Simulation summary

formula, system, theory, remark, result
SiH₂Cl₂_ad on the mixed Co–Si termination of CoSi(100) already covered by Si adatoms at an areal density of 13.7 nm⁻², 1.17 nm² surface supercell, optB88-vdW//rev-vdW-DF2, the same calculation in rev-vdW-DF2 missed its lab check on clean surfaces, Ead (negative = bound) -0.50 eV
"EtSH adsorbed on bare Ge(111), with adatoms and rest atoms (2×2)", associative (non-dissociative) adsorption at 0.60 nm⁻², r2SCAN+rVV10, this method missed its lab check; a bond of the surface opens, "energy of adsorption, negative when adsorption is favorable -0.61 eV"
pyridine on the bare TiC(100) surface, associative (non-dissociative) adsorption at 0.82 nm⁻², vdW-DF2, the same calculation in r2SCAN+rVV10 missed its lab check, "energy of adsorption, negative when adsorption is favorable -0.85 eV"
BH₃/Pt(111), -, r2SCAN+rVV10//rev-vdW-DF2, the same calculation in rev-vdW-DF2 missed its lab check, Ead (negative = bound) -2.82 eV
Mo(CH2CHCH2)Cp(CO)2 adsorbed on Mo(321) precovered with 1.8 (Cp) per nm², 1.67 nm² surface supercell, optB88-vdW//rev-vdW-DF2, "the same calculation in rev-vdW-DF2 missed its lab check on clean surfaces; an adsorbate's ring lies on the surface, and has nearly left its metal; it may split as it lands", Ead (negative = bound) -4.78 eV
H₂ coadsorbed with acac on Ru(101̄5) (acac preadsorbed at 2.4 nm⁻²), "1.69 nm² cell, acac: acetylacetonate", r2SCAN+rVV10//rev-vdW-DF2, the same calculation in rev-vdW-DF2 missed its lab check on clean surfaces; it may split as it lands, Ead (negative = bound) -0.73 eV
"Cl(ads) on Mo₃Si(110) (Si termination, PF₃ precoverage 3.7 nm⁻²)", 1.35 nm² surface supercell, optB88-vdW//rev-vdW-DF2, the same calculation in rev-vdW-DF2 missed its lab check on clean surfaces, Ead (negative = bound) -3.26 eV; adsorption energy difference from the bare surface (positive if weaker) 0.05 eV
"CH₃I–TiSi₂(131) adsorption system (Strukturbericht C54 substrate, Si/Ti termination, Miller indices in the a < b < c setting)", -, rev-vdW-DF2, this method missed its lab check, "Ead (negative = bound) -1.09 eV; formation energy referenced to gas-phase CH₄, HI and H₂ -0.43 eV"
SiH3N(CH3)2 adsorbed on Ni-terminated δ-Ni2Si(100) (axes b < a < c) precovered with 2.9 PF3 per nm², 1.05 nm² cell, r2SCAN+rVV10//rev-vdW-DF2, "the same calculation in rev-vdW-DF2 missed its lab check on clean surfaces; the layer rearranges into a higher form than its reference, and a lower one may exist; an adsorbed state may be short-lived; it may split as it lands", Ead (negative = bound) -2.19 eV; adsorption energy difference from the bare surface (positive if weaker) 0.37 eV
CH₄/GaN(101̄0) with Ga–F capping on every top Ga and N–H capping on every top N, associative (non-dissociative) adsorption at 1.01 nm⁻², HSE06-D3//r2SCAN+rVV10, not checked against measurements, "energy of adsorption, negative when adsorption is favorable -0.24 eV"
CO₂ adsorbed on θ-TaN(0001) terminated by a complete layer of NH at the sites of the next N, associative (non-dissociative) adsorption at 1.12 nm⁻², r2SCAN+rVV10, not checked against measurements; an idealized termination, "energy of adsorption, negative when adsorption is favorable -0.20 eV"
CO2 adsorbed on bare Cu(100), "coverage 0.99 per nm², intact", r2SCAN+rVV10, this method missed its lab check, "energy of adsorption, negative when adsorption is favorable -0.23 eV"